Calculated properties

Crystal, System, Method, Remark, "Segregation energy at the most stable site, relative to a substitutional site in bulk Mo (negative = favorable segregation) [eV]"
chlorine at the Σ5 (310)[001] symmetric tilt grain boundary in bcc molybdenum, 1 solute atom per 0.78 nm², r2SCAN meta-GGA, this method missed its lab check, -1.80